organosilicate glass (SiCOH) with two methyl groups to three Si (modelled as Si27C18O45H54), one NH3 molecule, at one cell's bottleneck, centred 1.74 Å from the nearest atom of the undisturbed glass, closest contact H to H 2.08 Å
functional: PBE0-D3(BJ) on r2SCAN+rVV10 geometries
remark: not checked against measurements; the glass is a bond-switching model; a lower path may be missing; the top is approximate, as no saddle converged
energy barrier for permeation from the gas phase to the highest saddle point on the most favourable path through the glass: 0.13 eV
overall diffusion barrier along the optimal minimum-energy path (MEP) through the glass, referenced to the lowest-energy site: 0.61 eV

the second transition state in the aqueous oxidation of the Si-Si bond of Si(SiH3)(OH)2-SiH3 (a cluster model of silicon) by H2O2 with F⁻, 3 further explicit waters, etchant at 1 mol/L, its parts already together, multistep oxidation; at this point: Si-O forms, Si-Si breaks, O-O breaks and 2 H transfers
functional: ωB97M-V/SMD//B3LYP-D4
Si-Si WBO (bond to leaving group): 0.66
charge of the central Si in Knizia's intrinsic atomic orbital scheme: 1.24 e
q_IAO(leaving Si): 0.24 e

low quartz (SiO2), F_{O}-V_{Si} pair, charge -1
functional: r2SCAN meta-GGA
remark: such values missed their lab check; the frozen core may make Si's shifts 10 to 20% too large
initial-state Si 2p core-level binding energy shift relative to the pristine crystal for an atom 2.7 Å from the defect center: -1.63 eV
initial-state Si 2p core-level binding energy shift relative to the pristine crystal for an atom 2.8 Å from the defect center: -0.50 eV
initial-state Si 2p ΔBE referenced to the defect-free host (1 atom, distance to defect center 3.6 Å, algebraic minimum over 2 nonequivalent sites at that distance): -1.07 eV
initial-state Si 2p core-level binding energy shift relative to the pristine crystal for an atom 3.6 Å from the defect center (higher value of 2 inequivalent site types at that distance): -0.13 eV
initial-state Si 2p core-level binding energy shift relative to the pristine crystal for an atom 3.7 Å from the defect center: -1.07 eV

α-Al2O3, Sn_{Al}, charge 0, spin 1/2, about C3 symmetry, nucleus: Al with 6 O at 1.85 to 1.97 Å, 3.67 Å from the atom with the most spin, mean of 3 alike
functional: PBEsol on HSE06 geometries
remark: this charge is never the stable one
quadrupole coupling constant C_Q(²⁷Al): 2.17 MHz
Voronoi atomic spin population ρ: 0.001 electrons